According to rev-vdW-DF2, the reaction Ru(CH2CHCH2)2(cod)* → Ru(CH2CHCH2)(CH2CCH2)(cod)* + H* on Ru(0001) precovered with 10.1 H per nm² (1.59 nm² cell, cod: 1,5-cyclooctadiene) (remark: this method missed its lab check on clean surfaces' barriers; the search may have missed a lower arrangement of the layer; any barrier to entering the layer is left out) has a transition-state energy referenced to the vapour-phase reactant of -0.42 eV.